Simulation summary

compound	symmetry	theory	mean phonon frequency (Zn) [cm-1]	mean phonon frequency (Sc) [cm-1]	mean phonon frequency (Cr) [cm-1]	mean phonon frequency (S) [cm-1]
ZnScCrS4	Imma	r2SCAN meta-GGA	144	220	221	262